Calculated properties

polar orthorhombic (Pca2_1) HfO₂, Zr on 50% of cation sites, dopants filling adjacent cation planes in turn, planes normal to the polar phase's c axis, stress-free, Hf16Zr16O64 cell by r2SCAN+rVV10 -> CN_eff(Zr) 6.8, average bond distance of Zr to its bonded neighbors 2.145 angstrom, CN_eff(Hf) 6.8, average bond distance of Hf to its bonded neighbors 2.134 angstrom, CN_eff(O) 3.4, average bond distance of O to its bonded neighbors 2.138 angstrom
o-ZrO₂ (Pca2₁, polar) with 3.12% of O sites vacant and uncompensated, (111) film at 0% biaxial strain, Zr32O62 cell by r2SCAN+rVV10 -> CN_eff(Zr) 6.5, average bond distance of Zr to its bonded neighbors 2.144 angstrom, CN_eff(O) 3.4, average bond distance of O to its bonded neighbors 2.142 angstrom
antipolar ZrO₂, orthorhombic, SG 61 (Pbca), clamped to the polar phase's (001) plane at 0% biaxial strain, in its own lowest orientation by r2SCAN+rVV10 -> CN_eff(Zr) 6.8, average bond distance of Zr to its bonded neighbors 2.149 angstrom, CN_eff(O) 3.5, average bond distance of O to its bonded neighbors 2.147 angstrom
t-ZrO₂ (space group P42/nmc) with uncompensated vacancies on 1.56% of the O sublattice, stress-free, Zr32O63 cell by r2SCAN+rVV10 -> CN_eff(Zr) 6.6, average bond distance of Zr to its bonded neighbors 2.156 angstrom, CN_eff(O) 3.3, average bond distance of O to its bonded neighbors 2.155 angstrom
Zr-substituted rutile TiO₂ (1 Zr_Ti per 16-f.u. cell), stress-free, space group Fmmm by r2SCAN+rVV10 (remark: not checked against measurements; its symmetry isn't settled) -> CN_eff(Zr) 6, largest deviation of Zr from its ideal lattice site 0.00 angstrom, largest deviation of O from its ideal lattice site 0.12 angstrom
rs-GaN with 12.5% Zr and 4.17% charge-compensating vacancies on the cation sites, stress-free, one quasi-random Ga40Zr6N48 cell by r2SCAN+rVV10 -> CN_eff(Zr) 5.8, average bond distance of Zr to its bonded neighbors 2.184 angstrom, CN_eff(Ga) 5.7, average bond distance of Ga to its bonded neighbors 2.104 angstrom, CN_eff(N) 5.5, average bond distance of N to its bonded neighbors 2.116 angstrom
t-ZrO₂ (space group P42/nmc) with uncompensated vacancies on 1.56% of the O sublattice, clamped to the polar phase's (111) plane at -2% biaxial strain, in its own lowest orientation, Zr32O63 cell by r2SCAN+rVV10 -> CN_eff(Zr) 6.6, average bond distance of Zr to its bonded neighbors 2.148 angstrom, CN_eff(O) 3.3, average bond distance of O to its bonded neighbors 2.147 angstrom
t-phase (P42/nmc) HfO₂ with Zr dopants on 25% of cation sites filling adjacent cation planes in turn, planes normal to b in the polar phase, stress-free, Hf24Zr8O64 cell by r2SCAN+rVV10 -> CN_eff(Zr) 6.8, average bond distance of Zr to its bonded neighbors 2.158 angstrom, CN_eff(Hf) 6.6, average bond distance of Hf to its bonded neighbors 2.138 angstrom, CN_eff(O) 3.3, average bond distance of O to its bonded neighbors 2.143 angstrom